| crystal | functional | remark | result |
|---|---|---|---|
| hexagonal Cr2AlC (0001) on a L12 ThRh3 (111) substrate | r²SCAN+rVV10 | - | work of separation 4.75 J/m²; shortest distance across 2.53 Å; contact potential 0.593 eV |
| Fm-3m NaF(100) on Cmc21 Si2N2O(110) | r²SCAN+rVV10 | - | work of separation 1.27 J/m²; shortest distance across 1.66 Å; interface dipole -2.58 eV |
| Fm-3m LaS(100) on R-3m PtCoO2(01-12), fit 2 | r²SCAN+rVV10 | - | work of separation 2.60 J/m²; shortest distance across 2.37 Å; contact potential -3.05 eV |
| P63/mmc Co(10-10) on P-3m1 La2O2S(01-11) | r²SCAN+rVV10 | this method failed a lab check: work of separation | work of separation 1.36 J/m² |
| rhombohedral Ge4As2Te7 (0001) on a hexagonal PbI2 (0001) [4H polytype] substrate | r²SCAN+rVV10 | - | work of separation 0.203 J/m²; shortest distance across 3.88 Å |
| β-TeO3 (10-11) on a monoclinic HgCdO2 (11-1) substrate | r²SCAN+rVV10 | - | work of separation 1.07 J/m²; shortest distance across 1.88 Å; interface dipole 0.938 eV |
| Fd-3m Si(110) on I-42d CuGaS2(110) | r²SCAN+rVV10 | - | work of separation 2.19 J/m²; shortest distance across 2.22 Å; interface dipole 0.302 eV |
| fcc Au (110) on an orthorhombic Ba2ZnSb2 (010) substrate, coincidence cell 2 | r²SCAN+rVV10 | this method failed a lab check: work of separation | work of separation 1.43 J/m² |
| tetragonal Sr3Ti2O7 (001) on a fluorite CaF2 (111) substrate | r²SCAN+rVV10 | - | work of separation 0.484 J/m²; shortest distance across 2.46 Å; interface dipole -0.838 eV |
| zircon-type CaCrO4 (101) on an apatite Ca5P3O12F (10-11) substrate | r²SCAN+rVV10 | - | work of separation 0.928 J/m²; shortest distance across 2.30 Å; interface dipole -1.09 eV |
| Pbam Ca2SnO4(010) on Fm-3m ThO2(111) | r²SCAN+rVV10 | - | work of separation 1.64 J/m²; shortest distance across 2.06 Å; interface dipole 0.973 eV |
| orthorhombic ZrTe5 (010) on a cubic MgAu (111) substrate | r²SCAN+rVV10 | - | work of separation 0.746 J/m²; shortest distance across 2.79 Å; contact potential 0.925 eV |